Calculated properties

compound  space group  case  theory  result
BaCuZn2  Cmcm, orthorhombic  -  r2SCAN  44 component of the elastic stiffness tensor in Voigt notation 12.3 GPa; 55 component of the elastic stiffness tensor in Voigt notation 37.9 GPa; 66 component of the elastic stiffness tensor in Voigt notation 9.2 GPa
IrPtSn2  P-3m1  -  r2SCAN  average QTAIM atomic volume of Ir 21.7 Å³; average QTAIM atomic volume of Pt 22.3 Å³; average QTAIM atomic volume of Sn 17.7 Å³
PuHS  P-6m2, hexagonal  -  r2SCAN  average volume per atom 16.2 Å³ per atom
NiPtGa2  C2/m, monoclinic  -  r2SCAN  small-sphere absorption in water over the 400–700 nm range 19 μm²/μm³; small-sphere absorption in water over the 700–1350 nm range 6.5 μm²/μm³
Ca2Au2In3  C2/m  -  r2SCAN  interband part of Im ε(ω) at a photon energy of 0.5 eV 76; interband part of Im ε(ω) at a photon energy of 0.75 eV 54; interband part of Im ε(ω) at a photon energy of 1 eV 40; interband part of Im ε(ω) at a photon energy of 1.25 eV 30; interband part of Im ε(ω) at a photon energy of 1.5 eV 22; interband part of Im ε(ω) at a photon energy of 2 eV 14
HfNb6Sn6  P6/mmm, hexagonal  -  r2SCAN  EFG V_zz (Hf) -11.0 ×10²¹ V/m²; asymmetry parameter of the electric field gradient at Hf 0.00; abs(C_Q) for Hf 898 MHz; frequency of the uppermost Hf NQR line 192 MHz; EFG V_zz (Nb) -12.5 ×10²¹ V/m²; asymmetry parameter of the electric field gradient at Nb 0.80
BiPuCl6  R-3, rhombohedral  -  r2SCAN+rVV10  magnetic moment 0.62 Bohr magnetons per atom
BaPbAl4O8  Imm2, orthorhombic  -  r2SCAN  EFG V_zz (Ba) -12.1 ×10²¹ V/m²; asymmetry parameter of the electric field gradient at Ba 0.09; abs(C_Q) for Ba 68.8 MHz; frequency of the uppermost Ba NQR line 34.4 MHz; EFG V_zz (Pb) 8.73 ×10²¹ V/m²; asymmetry parameter of the electric field gradient at Pb 0.21
Zr2CAs  P63/mmc, hexagonal  -  r2SCAN  bulk resistivity times mean free path along the axis where the product is largest 37.9 ×10⁻¹⁶ Ω m²
Ca2Rh2Ga3Sn  Cm, monoclinic  -  r2SCAN  density of states at the Fermi level with spin-orbit coupling 0.46 per eV per atom
Co3IrGa4  I4/mmm, tetragonal  Ir-193 Mossbauer data  r2SCAN  Ir isomer shift relative to Ir metal -0.52 mm/s
LHO (La2Hf2O7)  P21, monoclinic  -  r2SCAN + spin-orbit coupling  spin splitting of the valence band 8 meV; SOC-induced conduction-band spin splitting 0.00 meV; spin-splitting coefficient α for conduction electrons 0.07 eV Å
Cs2PuO2Br4  P21/c, monoclinic  -  r2SCAN+U  ⟨q_Bader⟩(Cs) 0.88 e; ⟨q_Bader⟩(Pu) 2.50 e; ⟨q_Bader⟩(O) -0.80 e; ⟨q_Bader⟩(Br) -0.66 e
YSc  C2/m  -  r2SCAN  bulk resistivity times mean free path along the axis where the product is largest 74.4 ×10⁻¹⁶ Ω m²
SrCa2P  R-3m, rhombohedral  -  r2SCAN+rVV10  interband part of Im ε(ω) at a photon energy of 3 eV 3.6; interband part of Im ε(ω) at a photon energy of 5 eV 3.0
Ti4C2BiS  P-6m2  -  r2SCAN  interband part of Im ε(ω) at a photon energy of 0.5 eV 51; interband part of Im ε(ω) at a photon energy of 0.75 eV 42; interband part of Im ε(ω) at a photon energy of 1 eV 36; interband part of Im ε(ω) at a photon energy of 1.25 eV 25; interband part of Im ε(ω) at a photon energy of 1.5 eV 22; interband part of Im ε(ω) at a photon energy of 2 eV 17